First-principles data

GFN1-xTB (tight binding) run on WMo2ReS8 (space group Pmm2), neutral W interstitial, 24-atom cell (remark: doubtful: the cells may differ in a second way, such as a distortion that only some of them made, so their differences needn't come from the stated change) finished: mean density of states in a window of roughly ±0.4 eV centred on E_F = 0.191 states/eV per atom
PET-MAD-S 1.6 (machine-learned potential) run on Ga2CS (11-20) surface (space group R3m, no. 160), 8.8 Å film finished: surface energy = 1.10 J/m2
HSE06@PBE run on LuLaO3 (space group P2_1/m, no. 11) finished: computed E_g^dir = 5.998 eV [lab value: LuLaO3 (perovskite, Pnma): optical gap 5.6 eV]
PW91 run on B1 ZrN (001) surface, 11.4 Å film finished: mean density of states in a window of roughly ±0.2 eV centred on E_F = 0.343 states/eV per atom
SevenNet-0 (machine-learned potential) run on W, neutral interstitial tungsten (W_i), 32-atom cell, from the pure elements finished: E_form = 6.48 eV
rev-vdW-DF2 run on GeSb2Se2Te2 (space group R3m) finished: CBM effective mass = 0.14 mₑ
DFT-PBEsol run on Bi3Se2S (space group P-3m1), (11-20) surface, 4.5 Å film finished: work function φ = 3.65 eV
PET-MAD-S 1.6 (machine-learned potential) run on TiSiC2 (space group P3m1) finished: elastic tensor component C44 = 95.48 GPa, Poisson's ratio (Hill) = 0.278, speed of sound (longitudinal, polycrystalline) = 9.471 km/s, polycrystalline shear wave velocity = 5.249 km/s, Θ_D (elastic) = 766.6 K